Computed values

When an H atom (of a hydroxyl; nearest O at 0.978 and 1.92 Å; its O has Zn at 2.02 Å (which has 4 O), Zn at 2.12 Å (4 O), In at 2.15 Å (5 O)) at interstitial H (charge +1; as a hydroxyl; nearest metals Zn at 2.3 Å, Zn at 2.4 Å, In at 2.6 Å, Zn at 2.7 Å and Ga at 2.9 Å) in amorphous InGaZnO4 of low density (4.75 g/cm³) is calculated with HSE06 on r2SCAN geometries (remark: such values missed their lab check, which had only other elements; a learned potential made the glass), the quadrupole coupling C_Q of ²H is 0.257 MHz and the field-gradient asymmetry η is 0.08.